First-principles data

With r²SCAN, we obtain for LaAlTe2 (space group Pm) (-1.2% uniaxial strain along [001]) a frequency of the lowest Γ-point optical mode (negative values denote imaginary frequencies) of 76.85 cm⁻¹.

With HSEsol, we obtain for CaCu2SiSe4 (space group I-42m) (on the lattice of CaCu2SiS4) a frequency of the lowest Γ-point optical mode (negative values denote imaginary frequencies) of -56.07 cm⁻¹.

With PBEsol, we obtain for Zr8Pt2AgAu (space group I4/mmm) a frequency of the lowest Γ-point optical mode (negative values denote imaginary frequencies) of 41.72 cm⁻¹.

Calculations on Pt2CuGa2 (space group P-3m1) with HISS yield a frequency of the lowest Γ-point optical mode (negative values denote imaginary frequencies) of 85.99 cm⁻¹.

Calculations on HgMg3Te4 (space group Amm2) with r²SCAN+D4 yield a frequency of the lowest Γ-point optical mode (negative values denote imaginary frequencies) of 23.46 cm⁻¹.

With PBE0, we obtain for CsCl2 (space group C2/m) (on the lattice of CsBr2) a frequency of the lowest Γ-point optical mode (negative values denote imaginary frequencies) of 25.04 cm⁻¹.

Calculations on In2Al3As3P2 (space group R3m) (+1% biaxial strain in the (0001) plane, other dimensions held) with r²SCAN yield a frequency of the lowest Γ-point optical mode (negative values denote imaginary frequencies) of 43.92 cm⁻¹, a direction-averaged optical dielectric constant of 8.919 and a polarization-averaged long-wavelength refractive index of 2.986.

With PET-OMAD-S (machine-learned potential), we obtain for Mg2La2Pd (space group I4/mmm) (on the lattice of Mg2Sc2Pd) a frequency of the lowest Γ-point optical mode (negative values denote imaginary frequencies) of 73.06 cm⁻¹.

Calculations on AgCuSb (space group F-43m) (-3% biaxial strain in the (001) plane) with BEEF-vdW yield a frequency of the lowest Γ-point optical mode (negative values denote imaginary frequencies) of 85.27 cm⁻¹.

Calculations on Sc2TiAlO (space group P4/mmm) with HSE06 yield a frequency of the lowest Γ-point optical mode (negative values denote imaginary frequencies) of 169.2 cm⁻¹.

Calculations on SrLu2O4 (space group Fd-3m) with PBEsol yield a frequency of the lowest Γ-point optical mode (negative values denote imaginary frequencies) of 78.20 cm⁻¹, a direction-averaged optical dielectric constant of 3.938, a polarization-averaged long-wavelength refractive index of 1.984 and a Δn (n_e − n_o) of 0.000.

Calculations on Ti3SiGe4 (space group Amm2) (on the lattice of Sn3SiGe4) with PBEsol yield a frequency of the lowest Γ-point optical mode (negative values denote imaginary frequencies) of -103.7 cm⁻¹.